Simulation summary

With r²SCAN+U, we obtain for Ni2FeF7 (C2221) a ΔHf of -2.4 eV per atom.